At the HSE06 + transition-state theory with a kT/h prefactor level, near-interfacial V_O in an amorphous Hf₀.₅Zr₀.₅O₂/SiO₂ bilayer, both layers amorphous (0.3 Å into the amorphous Hf0.5Zr0.5O2 from interface 1, total charge +1, reaction: H in the O vacancy → the vacancy + H on a nearby anion) (remark: one path at one site in one model; an end point may not be fully relaxed; not checked against measurements) shows an order of magnitude, log10(k/s⁻¹), of the forward rate with zero-point vibrational energy correction at 125 °C of -12.7 and an order of magnitude, log10(k/s⁻¹), of the forward rate with zero-point vibrational energy correction at 400 °C of -2.0.

At the RPBE + transition-state theory with a kT/h prefactor level, a regular arsenic-arsenic bond near the interface of Al₂O₃ with the arsenic-terminated (001) face of GaAs (1.0 Å into the GaAs from interface 1, the upper As-terminated (001) face of GaAs against Al2O3, total charge 0, reaction: As-As + H2O → As-OH + H-As) (remark: one path at one site in one model; an end point may not be fully relaxed; more than one step, with one saddle converged; not checked against measurements) shows an order of magnitude, log10(k/s⁻¹), of the forward rate with zero-point vibrational energy correction at 125 °C of -4.1, an order of magnitude, log10(k/s⁻¹), of the forward rate with zero-point vibrational energy correction at 400 °C of 3.1, a log10 k_r (s⁻¹, ZPE-corrected, T = 125 °C) of 9.3 and a log10 k_r (s⁻¹, ZPE-corrected, T = 400 °C) of 11.0.

At the RPBE + transition-state theory with a kT/h prefactor level, a regular Si-O bond near the interface of SiO2 on the polar faces of GaN (1.3 Å into the amorphous SiO2 from interface 1, the Ga face, (0001), of GaN against SiO2, total charge 0, reaction: among the atoms of Si-O + H2, a step that breaks Ga-O and H-H and forms Ga-H and O-H) (remark: one path at one site in one model; a more direct path may be much lower; not checked against measurements) shows an order of magnitude, log10(k/s⁻¹), of the forward rate with zero-point vibrational energy correction at 125 °C of -18.8, an order of magnitude, log10(k/s⁻¹), of the forward rate with zero-point vibrational energy correction at 400 °C of -5.6, a log10 k_r (s⁻¹, ZPE-corrected, T = 125 °C) of -15.3 and a log10 k_r (s⁻¹, ZPE-corrected, T = 400 °C) of -3.5.

According to HSE06 + transition-state theory with a kT/h prefactor, near-interfacial V_O in an amorphous HfO₂/Al₂O₃ bilayer, both layers amorphous (5.0 Å into the amorphous Al2O3 from interface 1, total charge +1, reaction: H in the O vacancy → the vacancy + H on a nearby anion) (remark: one path at one site in one model; not checked against measurements) has an order of magnitude, log10(k/s⁻¹), of the forward rate with zero-point vibrational energy correction at 125 °C of -23.0 and an order of magnitude, log10(k/s⁻¹), of the forward rate with zero-point vibrational energy correction at 400 °C of -8.1.

According to r²SCAN+rVV10 + transition-state theory with a kT/h prefactor, a near-interface dangling-bond defect on a Si atom bonded to three O atoms, in SiO₂ on (001) silicon (model 2) (2.6 Å into the amorphous SiO2 from interface 1, total charge 0, reaction: Si-H + HF → Si-F + H2) (remark: one path at one site in one model; not checked against measurements) has an order of magnitude, log10(k/s⁻¹), of the forward rate with zero-point vibrational energy correction at 125 °C of -4.6, an order of magnitude, log10(k/s⁻¹), of the forward rate with zero-point vibrational energy correction at 400 °C of 2.8, a log10 k_r (s⁻¹, ZPE-corrected, T = 125 °C) of -23.0 and a log10 k_r (s⁻¹, ZPE-corrected, T = 400 °C) of -8.1.

According to r²SCAN + transition-state theory with a kT/h prefactor, an N dangling bond (backed by two Si) near the interface of nitrided SiO2 on Si0.75Ge0.25(110) strained to Si (0.3 Å into the amorphous SiO2 from interface 2, total charge 0, reaction: N• + H2 → N-H + H) (remark: one path at one site in one model; the released atom ends up bonded, not free; the reactants have a lower arrangement; not checked against measurements) has an order of magnitude, log10(k/s⁻¹), of the forward rate with zero-point vibrational energy correction at 125 °C of 6.4 and an order of magnitude, log10(k/s⁻¹), of the forward rate with zero-point vibrational energy correction at 400 °C of 9.3.

At the RPBE + transition-state theory with a kT/h prefactor level, an O vacancy near the interface of Si4O5N2 on Si(001) (0.3 Å into the amorphous Si4O5N2 from interface 1, total charge 0, reaction: Si-Si + NH3 → Si-NH2 + H-Si) (remark: one path at one site in one model; an end point may not be fully relaxed; more than one step, with one saddle converged; not checked against measurements) shows an order of magnitude, log10(k/s⁻¹), of the forward rate with zero-point vibrational energy correction at 125 °C of -10.7, an order of magnitude, log10(k/s⁻¹), of the forward rate with zero-point vibrational energy correction at 400 °C of -0.8, a log10 k_r (s⁻¹, ZPE-corrected, T = 125 °C) of -16.7 and a log10 k_r (s⁻¹, ZPE-corrected, T = 400 °C) of -4.3.

According to RPBE + transition-state theory with a kT/h prefactor, a vacant O site near the interface of the HfO₂/SiO₂ stack on the (001) face of Si (0.3 Å into the Si from interface 1, the upper (001) face of Si against SiO2, total charge 0, reaction: Si-Si + H2O → Si-OH + H-Si) (remark: one path at one site in one model; not checked against measurements) has an order of magnitude, log10(k/s⁻¹), of the forward rate with zero-point vibrational energy correction at 125 °C of -24.2, an order of magnitude, log10(k/s⁻¹), of the forward rate with zero-point vibrational energy correction at 400 °C of -8.8, a log10 k_r (s⁻¹, ZPE-corrected, T = 125 °C) of -4.3 and a log10 k_r (s⁻¹, ZPE-corrected, T = 400 °C) of 3.0.

At the RPBE + transition-state theory with a kT/h prefactor level, a three-Ga-backed N dangling-bond trap near the Al₂O₃-on-GaN(0001) interface (1.1 Å into the GaN from interface 2, the N face, (000-1), of GaN against Al2O3, total charge 0, reaction: N-H + H′2 → N-H′ + HH′) (remark: one path at one site in one model; not checked against measurements) shows an order of magnitude, log10(k/s⁻¹), of the forward rate with zero-point vibrational energy correction at 125 °C of -8.5, an order of magnitude, log10(k/s⁻¹), of the forward rate with zero-point vibrational energy correction at 400 °C of 0.5, a log10 k_r (s⁻¹, ZPE-corrected, T = 125 °C) of -8.5 and a log10 k_r (s⁻¹, ZPE-corrected, T = 400 °C) of 0.5.

According to r²SCAN + transition-state theory with a kT/h prefactor, normal Ge-Ge bond near the interface between Ge(001) and GeO₂ (1.1 Å into the Ge from interface 1, total charge 0, reaction: among the atoms of Ge-Ge + NH3, a step that breaks Ge-Ge, Ge-Ge, Ge-N and N-H and forms Ge-H, Ge-N and Ge-H) (remark: one path at one site in one model; a more direct path may be much lower; not checked against measurements) has an order of magnitude, log10(k/s⁻¹), of the forward rate with zero-point vibrational energy correction at 125 °C of -24.0, an order of magnitude, log10(k/s⁻¹), of the forward rate with zero-point vibrational energy correction at 400 °C of -8.7, a log10 k_r (s⁻¹, ZPE-corrected, T = 125 °C) of 6.8 and a log10 k_r (s⁻¹, ZPE-corrected, T = 400 °C) of 9.5.

At the HISS + transition-state theory with a kT/h prefactor level, a N3≡Ga• dangling bond near the Si₃N₄/Al₀.₂₅Ga₀.₇₅N polar-face interfaces (0.6 Å into the Al0.25Ga0.75N from interface 1, the metal face, (0001), of Al0.25Ga0.75N against Si3N4, total charge 0, reaction: Ga-H + H′2 → Ga-H′ + HH′) (remark: one path at one site in one model; the bonds that change differ from those named; not checked against measurements) shows an order of magnitude, log10(k/s⁻¹), of the forward rate with zero-point vibrational energy correction at 125 °C of 2.4, an order of magnitude, log10(k/s⁻¹), of the forward rate with zero-point vibrational energy correction at 400 °C of 6.9, a log10 k_r (s⁻¹, ZPE-corrected, T = 125 °C) of 2.4 and a log10 k_r (s⁻¹, ZPE-corrected, T = 400 °C) of 6.9.

At the HISS + transition-state theory with a kT/h prefactor level, a Si dangling bond (backed by three N) near the interface of SiO2 on Si3N4 (2.0 Å into the amorphous Si3N4 from interface 1, total charge 0, reaction: Si-H → bare Si + H on a nearby anion) (remark: one path at one site in one model; not checked against measurements) shows an order of magnitude, log10(k/s⁻¹), of the forward rate with zero-point vibrational energy correction at 125 °C of -32.3 and an order of magnitude, log10(k/s⁻¹), of the forward rate with zero-point vibrational energy correction at 400 °C of -13.6.